Calculated properties

Calculations on monoclinic Si₂GeO₆ (C2, no. 5) with mBJ yield a m_e* of 0.64 m₀.